{"compound": "beta-silicon nitride", "system": "(C_Si–Ti_Si) defect complex, charge -1, spin 1/2, about Cs symmetry, nucleus: N with 1 C at 1.34 Å, 1 Si at 1.71 Å and 1 Ti at 1.99 Å, 1.99 Å from the atom with the most spin", "method": "HSE06", "¹⁴N principal hyperfine coupling constant (smallest in magnitude) [MHz]": -1.85, "¹⁴N HFC principal value Aii (second largest in magnitude) [MHz]": -2.36, "largest-magnitude principal value of the ¹⁴N hyperfine tensor [MHz]": -3.70, "core spin-polarisation contribution to the ¹⁴N Fermi contact term [MHz]": 0.59}